First-principles data

compound & symmetry & system & method & remark & electron work function [eV] & experimental value \\
\hline
CoPdSi & P4/nmm & (100) surface, 3.5 Å film & r2SCAN & - & 4.64 & - \\
Ba2InPbP & - & (010) film, about 10 Å thick (on the ordered crystal's own axes), with Ga for the outermost In & PBEsol & - & 3.16 & - \\
CaIn2Ir4Sn4 & - & thin film exposing the (001) face, slab thickness of about 14 Å, surface indexed in the ordered cell & r2SCAN & - & 4.77 & - \\
Ir2Pt & P-3m1 & (0001) surface, 6.7 Å film & HISS & - & 5.51 & - \\
monoclinic Sc3TaNb2C6(010) slab & C2/m & 14.3 Å thick layer & r2SCAN & - & 3.69 & - \\
tetragonal In8Al(100) slab & I4/mmm & 15.2 Å thick layer & HISS & - & 4.08 & - \\
hexagonal Au2In3(0001) slab & P63/mmc & 19.9 Å thick layer & r2SCAN & - & 3.83 & - \\
cubic MgPtAgGa(110) slab & F-43m & 11.1 Å thick layer & PBEsol & - & 4.45 & - \\
ZrAgAl & P-62m & (10-10) surface, 5.9 Å film & optPBE-vdW & - & 3.97 & - \\
half-Heusler HfPtPb(110) slab & - & 6.8 Å thick layer & r2SCAN+SOC & - & 4.43 & - \\
rhombohedral Sc4HfAl2(10-11) slab & R-3m & 12.3 Å thick layer & SOGGA & - & 3.30 & - \\
tetragonal Hf4CuP(101) slab & P4/mcc & 8.1 Å thick layer & PBEsol & - & 3.69 & - \\
rhombohedral Ta3TiC4(11-20) slab & R-3m & 7.8 Å thick layer & PBEsol & - & 4.00 & - \\
SrScHfPt2 & - & thin film exposing the (100) face, approximately 9 Å thick, with Au on the outermost Pt sites & r2SCAN & - & 3.55 & - \\
As2Se3 & - & Si at the As position (Si_As) (6-fold site) in a sheet, 6.25% Si substitution & r2SCAN & doubtful & 4.45 & - \\
tetragonal VO2(110) slab & I4/m & 14.1 Å thick layer & LDA & - & 5.68 & VO2 (P21/c): work function 4.81 eV \\
monoclinic IrPt2B2(100) slab & C2/m & 12.1 Å thick layer & r2SCAN & - & 5.23 & - \\
Ca2PtAu & P4/mmm & (110) surface, 5.0 Å film & optB88-vdW & - & 3.00 & - \\
ZrPtGa2 & Pnma & (001) surface, 9.8 Å film & HSE06 & - & 4.03 & - \\
rhombohedral TiNbMo4Ru2(10-10) slab & R-3m & 3.8 Å thick layer & PBEsol & - & 4.05 & - \\
tetragonal Sc4FeAl3(110) slab & P4/mmm & 9.1 Å thick layer & HSE06 & doubtful & 3.81 & - \\
trigonal HfNi2As2(11-20) slab & P-3m1 & 3.9 Å thick layer & r2SCAN & - & 4.76 & - \\
monoclinic Sc3SbSe2(010) slab & C2/c & 5.9 Å thick layer & HSE06 & - & 3.69 & - \\
cubic Cu3Ge(311) slab & Pm-3m & 6.6 Å thick layer & LDA & - & 4.85 & Cu3Ge (ε1 (orthorhombic), Pmmn): work function 4.47 eV (film, epitaxial on c-plane sapphire, twinned, average over surface, KPFM) \\
BaRhPt2Ga4 & R-3m & (10-10) surface, 3.7 Å film & HSE06 & - & 3.69 & - \\
orthorhombic SrCo2GeN(100) slab & Cmcm & 3.9 Å thick layer & r2SCAN+rVV10 & - & 3.28 & - \\
trigonal SnNi2Se3(0001) slab & P-3m1 & 10.1 Å thick layer & PBEsol & - & 4.57 & - \\
L12 VRh3(311) slab & - & 6.8 Å thick layer & r2SCAN+D3(BJ) & - & 4.46 & - \\
tetragonal Pt2NiCu3(001) slab & I41/amd & 11.0 Å thick layer & PBEsol & - & 5.38 & - \\
tetragonal V4W3Cr(110) slab & P4/mmm & 6.4 Å thick layer & r2SCAN+rVV10 & - & 4.97 & - \\
Sr3Al2Ge2 & - & thin film exposing the (010) face, approximately 7 Å thick, with In on the outermost Al sites & r2SCAN & - & 3.36 & - \\
tetragonal W2RuPt(100) slab & I4/mmm & 3.9 Å thick layer & r2SCAN & - & 4.50 & - \\